Within PBEsol ΔSCF on r²SCAN+rVV10 geometries, a surface O atom (bonded to 2 Hf, and to Si of the adsorbate; 0.2 Å above the adsorbate-free surface's top heavy atom) beside the adsorbed product of the step SiCl4 → SiCl3* + Cl* on clean m-HfO₂(-111) (at a coverage of 0.76/nm²) (remark: its lab check passed, but had no case like this; the product may have lower forms) is found to have an O 1s binding energy (referenced to the vacuum level of the adsorbate-free surface, calibrated to one measured line) of 536.98 eV and an O 1s core-level shift with respect to the substrate line of 1.33 eV. Within PBEsol ΔSCF on r²SCAN+rVV10 geometries, a surface O atom (bonded to 2 Al, and to Sb of the adsorbate; accepting an H bond from O; 0.1 Å above the adsorbate-free surface's top heavy atom) beside the adsorbed product of the step O-H* + Sb(NMe2)3 → O-Sb(NMe2)2* + HNMe2 on surface-hydroxylated (0001) α-Al₂O₃ (areal density of bridging OH = 15.3 nm⁻²) (at a coverage of 0.73/nm²) (remark: its lab check passed, but had no case like this; the product may have lower forms; less sure, as electrons probably drifted into a level that the hole pulls down) is found to have an O 1s binding energy (referenced to the vacuum level of the adsorbate-free surface, calibrated to one measured line) of 534.55 eV and an O 1s core-level shift with respect to the substrate line of 0.21 eV. An O atom (in C4H11O2Si; bonded to C and Si; accepting an H bond from O; one of 2 alike) of the adsorbed product of the step O-Si(OEt)3* → O-SiH(OEt)2* + MeCH=O (earlier: Si(OEt)4 binds at O-H and loses OEt as EtOH) on α-cristobalite SiO₂ (101) with silanol number αOH = 4.9 nm⁻² (single silanols) (at a coverage of 0.61/nm²) was studied in HSE06 ΔSCF on r²SCAN+rVV10 geometries (remark: its lab check passed, but had no case like this; the product may have lower forms), where its O 1s binding energy (referenced to the vacuum level of the adsorbate-free surface, calibrated to one measured line) equals 538.26 eV and its O 1s core-level shift with respect to the substrate line equals 0.31 eV. A surface O atom (bonded to H and 3 Zn; level with the adsorbate-free surface's top heavy atom) beside reacted HCl (split into Cl (on Zn) and H (on O)) on unfunctionalized (10-10) face of ZnO in the wurtzite structure (at a coverage of 0.75/nm²) was studied in r²SCAN ΔSCF on r²SCAN+rVV10 geometries (remark: its lab check passed, but had no case like this; other products may be lower), where its O 1s binding energy (referenced to the vacuum level of the adsorbate-free surface, calibrated to one measured line) equals 537.58 eV, its O 1s core-level shift with respect to the substrate line equals 2.12 eV, its initial-state component of the O 1s binding energy shift with respect to the substrate line equals 1.03 eV and its O 1s core-level shift from the substrate line (final-state part only) equals 1.09 eV.